| Crystal | System | Functional | Remark | Quadrupole coupling C_Q of ¹⁷O [MHz] |
|---|---|---|---|---|
| underdense amorphous InGaZnO₄ of density 5.24 g/cm³ | O atom (bonded to 2 In and 1 Zn; 3.89 Å from the defect) at an O vacancy holding two H (charge +2; as one H on metal and a hydroxyl; the missing O was bonded to 2 Ga and 1 Zn; nearest metals Ga at 1.8 Å, Zn at 2.0 Å, Ga at 2.7 Å, Zn at 3.1 Å and Zn at 3.6 Å) | LAK on r²SCAN geometries | such values missed their lab check; a learned potential made the glass | 3.42 |